First-principles data

| Formula | Symmetry | Case | lab value | Method | Remark | Result |
|---|---|---|---|---|---|---|
| Pt2GeSi | #26 | - | - | GGA-PBEsol | - | density ρ 13.10 g cm⁻³; average nearest-neighbor distance 2.437 angstrom; lattice parameter a 3.660 angstrom; cell parameter along the b axis 6.011 angstrom; unit-cell edge length c 5.656 angstrom; average distance from the Pt site to its 10 nearest neighbors 2.702 angstrom |
| FeB | #62 | ferromagnetic (010) planes stacked antiferromagnetically | FeB (Pnma): density 6.75 g/cm³ | GGA-PBEsol | - | density ρ 7.168 g cm⁻³; average nearest-neighbor distance 1.954 angstrom |
| InBAsSb | #6 | - | - | r²SCAN | - | density ρ 5.785 g cm⁻³; average nearest-neighbor distance 2.340 angstrom; lattice parameter a 7.174 angstrom; cell parameter along the b axis 3.925 angstrom; unit-cell edge length c 7.175 angstrom; angle between the a and c axes of the conventional cell 113.7 deg |
| Pb2Ge2C | #8 | - | - | GGA-PBE | - | density ρ 7.907 g cm⁻³; average nearest-neighbor distance 2.340 angstrom; lattice parameter a 12.21 angstrom; cell parameter along the b axis 3.501 angstrom; unit-cell edge length c 11.91 angstrom; angle between the a and c axes of the conventional cell 109.5 deg |
| NiCo2PtSi4 | #6 | - | - | GGA-PBE | - | density ρ 7.863 g cm⁻³; average nearest-neighbor distance 2.302 angstrom; lattice parameter a 5.214 angstrom; cell parameter along the b axis 3.356 angstrom; unit-cell edge length c 5.841 angstrom; angle between the a and c axes of the conventional cell 90.57 deg |
| h-ScN | #194 | - | ScN (Fm-3m): density 4.2 g/cm³ | GGA-PBEsol | - | density ρ 3.727 g cm⁻³; average nearest-neighbor distance 2.131 angstrom; lattice parameter a 3.691 angstrom; unit-cell edge length c 4.453 angstrom; average distance from the Sc site to its 4 nearest neighbors 2.155 angstrom |
| Ag3CuPd2Sn2 | Amm2 | - | - | GGA-PBEsol | - | density ρ 10.49 g cm⁻³; average nearest-neighbor distance 2.791 angstrom; lattice parameter a 4.577 angstrom; cell parameter along the b axis 5.908 angstrom; unit-cell edge length c 9.799 angstrom; average distance from the Pd site to its 12 nearest neighbors 2.863 angstrom |
| WHfO5 | #107 | - | - | DFT-LDA | - | density ρ 5.617 g cm⁻³; average nearest-neighbor distance 1.843 angstrom; lattice parameter a 5.227 angstrom; unit-cell edge length c 9.571 angstrom; average distance from the Hf site to its 5 nearest neighbors 1.992 angstrom |
| InLi | #227 | - | density 5.158 g/cm³ (single crystal, 293 K) | GGA-PBEsol | doubtful | density ρ 5.196 g cm⁻³ |
| Zn3Mg2Te5 | #160 | - | - | GGA-PBEsol | - | density ρ 4.890 g cm⁻³; average nearest-neighbor distance 2.666 angstrom; lattice parameter a 4.373 angstrom; unit-cell edge length c 54.31 angstrom; average distance from the Te site to its 4 nearest neighbors 2.692 angstrom |
| InSc2YN4 | #119 | - | - | GGA-PBEsol | - | density ρ 5.884 g cm⁻³; average nearest-neighbor distance 2.237 angstrom; lattice parameter a 4.624 angstrom; unit-cell edge length c 9.232 angstrom; average distance from the In site to its 6 nearest neighbors 2.349 angstrom |
| CdMg3O4 | #221 | (001) in-plane biaxial strain of -1% | - | GGA-PBEsol | - | density ρ 4.934 g cm⁻³; average nearest-neighbor distance 2.176 angstrom; smallest first-neighbour distance of oxygen 2.176 angstrom; longest O–X distance (X = first-shell neighbor) 2.216 angstrom; (001) out-of-plane strain 0.814 % |
| ZnCo6P4 | P-6m2 | - | - | r²SCAN | - | density ρ 7.449 g cm⁻³; average nearest-neighbor distance 2.250 angstrom; lattice parameter a 6.547 angstrom; unit-cell edge length c 3.260 angstrom; average distance from the Zn site to its 12 nearest neighbors 2.708 angstrom |
| FeLiPO4 | #82 | ferromagnetic (101) planes stacked antiferromagnetically | FeLiPO4 (triphylite, Pnma): density 3.45 g/cm³ | GGA-PBEsol | - | density ρ 3.139 g cm⁻³; average nearest-neighbor distance 1.675 angstrom |
| La2Ir2I | P63/mmc | - | - | GGA-PBE | - | density ρ 8.940 g cm⁻³; average nearest-neighbor distance 2.983 angstrom; lattice parameter a 4.368 angstrom; unit-cell edge length c 17.74 angstrom; average distance from the Ir site to its 3 nearest neighbors 2.522 angstrom |
| TiNbC2 | R-3m | - | - | r²SCAN | - | density ρ 6.373 g cm⁻³; average nearest-neighbor distance 2.200 angstrom; lattice parameter a 3.122 angstrom; unit-cell edge length c 30.51 angstrom; average distance from the Ti site to its 6 nearest neighbors 2.190 angstrom |